Computed values

formula	space group	theory	result
TaNi2B4	Immm	r2SCAN	interband ε2 (3 eV) 14; interband ε2 (5 eV) 11
SrRh₃Ge₂	P6/mmm	r2SCAN	interband ε2 (3 eV) 8.2; interband ε2 (5 eV) 6.6
SrIn₆	P4/nbm	r2SCAN	interband ε2 (3 eV) 13; interband ε2 (5 eV) 2.8
Ni₆ZnAl	P6̄m2	r2SCAN	interband ε2 (0.5 eV) 75; interband ε2 (0.75 eV) 64; interband ε2 (1 eV) 59; interband ε2 (1.25 eV) 40; interband ε2 (1.5 eV) 32; interband ε2 (2 eV) 21